Computed values

Q: What does HSEsol give for Cs2RbCrF6 (Fm-3m, #225)?
A: The shear modulus (Hill average) is 16.16 GPa, the Young's modulus (Hill average) is 42.59 GPa, the elastic constant C11 is 81.15 GPa, the elastic constant C12 is 17.77 GPa, the elastic constant C44 is 9.93 GPa and the largest spin moment on one atom is 2.561 μB.

Task: estimate the MACE-MPA-0 (machine-learned potential) result for W2Ir3Ru3 (P-3m1, #164).
Answer: shear modulus (Hill average) 197.2 GPa, Young's modulus (Hill average) 505.0 GPa, elastic constant C11 673.8 GPa, elastic constant C12 232.4 GPa, elastic constant C13 240.3 GPa and elastic constant C33 681.2 GPa

Task: estimate the SevenNet-0+D3(BJ) (machine-learned potential) result for SrRhO6I (P312, #149).
Answer: shear modulus (Hill average) 34.67 GPa, Young's modulus (Hill average) 92.04 GPa, elastic constant C11 178.4 GPa, elastic constant C12 105.4 GPa, elastic constant C13 58.52 GPa and elastic constant C33 85.84 GPa

Task: estimate the PET-MAD-S 1.6 (machine-learned potential) result for NaPbLaBr6 (P3, #143).
Answer: shear modulus (Hill average) 15.52 GPa, Young's modulus (Hill average) 40.45 GPa, elastic constant C11 50.93 GPa, elastic constant C12 23.73 GPa, elastic constant C13 27.39 GPa and elastic constant C33 50.17 GPa

Task: estimate the r2SCAN meta-GGA result for Cs2BiF6 (Fm-3m, #225).
Answer: shear modulus (Hill average) 4.84 GPa, Young's modulus (Hill average) 13.05 GPa, elastic constant C11 20.58 GPa, elastic constant C12 11.25 GPa, elastic constant C44 4.96 GPa and Poisson's ratio (Hill average) 0.348

Q: What does MACE-MPA-0 (machine-learned potential) give for AcAgSO6 (P312, #149)?
A: The shear modulus (Hill average) is 26.81 GPa, the Young's modulus (Hill average) is 73.90 GPa, the elastic constant C11 is 151.1 GPa, the elastic constant C12 is 99.25 GPa, the elastic constant C13 is 67.16 GPa and the elastic constant C33 is 146.2 GPa.

Q: What does MACE-MPA-0 (machine-learned potential) give for Zr2BiSb3 (Fmm2, #42)?
A: The shear modulus (Hill average) is 21.43 GPa, the Young's modulus (Hill average) is 59.11 GPa, the Poisson's ratio (Hill average) is 0.379, the longitudinal speed of sound in a polycrystal is 3.640 km/s, the transverse speed of sound in a polycrystal is 1.606 km/s and the elastic Debye temperature is 184.1 K.

Q: What does MACE-MPA-0+D3(BJ) (machine-learned potential) give for In2Sc3AlN6 (Pm, #6)?
A: The shear modulus (Hill average) is 121.3 GPa, the Young's modulus (Hill average) is 304.5 GPa, the Poisson's ratio (Hill average) is 0.255, the longitudinal speed of sound in a polycrystal is 7.930 km/s, the transverse speed of sound in a polycrystal is 4.545 km/s and the elastic Debye temperature is 671.7 K.

Task: estimate the PET-OMat-S (machine-learned potential) result for Zn3Hg2STe4 (R3m, #160).
Answer: shear modulus (Hill average) 15.89 GPa, Young's modulus (Hill average) 42.06 GPa, elastic constant C11 60.46 GPa, elastic constant C12 29.57 GPa, elastic constant C13 25.11 GPa and elastic constant C33 78.57 GPa

Task: estimate the MACE-MPA-0 (machine-learned potential) result for Ir4Ni3Ga (I4/mmm).
Answer: shear modulus (Hill average) 99.30 GPa, Young's modulus (Hill average) 265.0 GPa, elastic constant C11 390.5 GPa, elastic constant C12 206.7 GPa, elastic constant C13 226.8 GPa and elastic constant C33 309.1 GPa

Q: What does SevenNet-0 (machine-learned potential) give for NbAu3 (Pmmn, #59)?
A: The shear modulus (Hill average) is 16.34 GPa, the Young's modulus (Hill average) is 47.42 GPa, the Poisson's ratio (Hill average) is 0.451, the longitudinal speed of sound in a polycrystal is 3.409 km/s, the transverse speed of sound in a polycrystal is 1.014 km/s and the elastic Debye temperature is 131.6 K.

Task: estimate the PET-MAD-S 1.6 (machine-learned potential) result for HgZn6Se7 (R3m).
Answer: shear modulus (Hill average) 26.02 GPa, Young's modulus (Hill average) 67.90 GPa, elastic constant C11 96.57 GPa, elastic constant C12 38.58 GPa, elastic constant C13 35.45 GPa and elastic constant C33 110.0 GPa

Task: estimate the EAM (force field) result for Co2PtAl3 (P3m1) (remark: doubtful: it relaxed to a cell whose proportions differ from the given one's by over 8%).
Answer: shear modulus (Hill average) 42.00 GPa, Young's modulus (Hill average) 110.9 GPa, elastic constant C11 199.4 GPa, elastic constant C12 98.49 GPa, elastic constant C13 68.24 GPa and elastic constant C33 112.6 GPa

Q: What does PET-OMat-S+D3(BJ) (machine-learned potential) give for Sr2SeI2 (P-3m1)?
A: The shear modulus (Hill average) is 10.26 GPa, the Young's modulus (Hill average) is 26.20 GPa, the elastic constant C11 is 40.72 GPa, the elastic constant C12 is 12.57 GPa, the elastic constant C13 is 12.03 GPa and the elastic constant C33 is 25.85 GPa.

Task: estimate the PET-OMat-S (machine-learned potential) result for Co2Pd2Pt3 (Imm2, #44).
Answer: shear modulus (Hill average) 72.27 GPa, Young's modulus (Hill average) 191.8 GPa, Poisson's ratio (Hill average) 0.327, longitudinal speed of sound in a polycrystal 4.309 km/s, transverse speed of sound in a polycrystal 2.186 km/s and elastic Debye temperature 300.1 K

Task: estimate the PET-OMat-S (machine-learned potential) result for LiRuNiGa (F-43m, #216).
Answer: shear modulus (Hill average) 60.63 GPa, Young's modulus (Hill average) 159.1 GPa, elastic constant C11 189.4 GPa, elastic constant C12 116.8 GPa, elastic constant C44 85.49 GPa and Poisson's ratio (Hill average) 0.312